Computed values

compound  space group  system  observed  functional  remark  result
hexagonal scandium copper silver oxide (Sc2CuAgO4)  P-6m2  -  -  GW (G₀W₀@PBE)  -  theoretical band gap 2.93 eV
trigonal ordered In0.5Al0.5P0.5As0.5  P3m1  -1.5% uniaxial strain along [1-100]  -  HSE06  -  mean transverse strain 0.384 %
rhombohedral cadmium hafnium oxide (CdHfO3)  R-3  -  -  MACE-MPA-0 (machine-learned potential)  -  formation energy -2.68 eV per atom
rhombohedral Sr-Pt-Al compound Sr2PtAl  R3m  +1.2% biaxial strain in the (0001) plane  -  LDA  -  theoretical band gap 0.00 eV
Ta3Cu5  P4/mmm  +1.6% biaxial strain in the (001) plane  -  r2SCAN  doubtful  energy relative to the unstrained cell 4.162 meV/atom
trigonal La3Sb2Te  P-3m1  -  -  MACE-MPA-0 (machine-learned potential)  -  lowest optical phonon at the zone centre (negative if imaginary) 66.29 cm⁻¹
tetragonal barium strontium manganese oxide (BaSrMnO4)  I4mm  -  -  PBEsol  -  transverse speed of sound in a polycrystal 3.276 km/s; elastic Debye temperature 457.6 K
NaSrSb  P63/mmc  -0.5% uniaxial strain along [1-100]  -  PBEsol  -  volume 30.8 Å³ per atom
zinc-blende AlAs  F-43m  -  a = 5.661 Å (zincblende, 298 K), density 3.76 g/cm³ (cubic, 300 K)  PBEsol  -  lattice constant a 5.681 Å; density 3.691 g/cm³; mean distance to the nearest neighbour 2.460 Å; shortest distance from As to its first shell of neighbours 2.460 Å; longest distance from As to its first shell of neighbours 2.460 Å
φ-AgIn2  -  +0.75% uniaxial strain along [001]  -  HISS  doubtful: the k-mesh, or the interpolation on it, may be too coarse  energy relative to the unstrained cell 0.292 meV/atom; uniaxial stress, positive in tension 0.388 GPa
β-As2Te3  R-3m  +2.25% biaxial strain in the (0001) plane  -  PET-OMat-S+D3(BJ) (machine-learned potential)  -  energy relative to the unstrained cell 5.130 meV/atom; mean in-plane stress, positive in tension 1.329 GPa
monoclinic Zr-Ir-Rh-Co compound Zr8Ir5RhCo2  Cm  -  -  vdW-DF2  doubtful: it includes the strain energy of another functional's geometry  formation energy -0.73 eV per atom
monoclinic platinum zirconium titanium selenide (PtZrTiSe6)  Cm  on the lattice of HfZrTiSe6  -  HSE06  -  theoretical smallest direct gap 1.078 eV
orthorhombic Ca2CdPBi  Cmc21  -  -  HSE06  -  theoretical smallest direct gap 0.856 eV
layered perovskite Sr2MoO4  I4/mmm  +2% uniaxial strain along [001], other dimensions held  -  PBEsol+DMFT  -  largest lasting moment of a d shell in the paramagnet 0.795 μB; largest instantaneous moment of a d shell 1.835 μB; mass enhancement of the quasiparticles 1.937
tetragonal magnesium manganese selenide (MgMnSe2)  P4/mmm  -  -  HSE06  not the ground state; doubtful  theoretical band gap 1.22 eV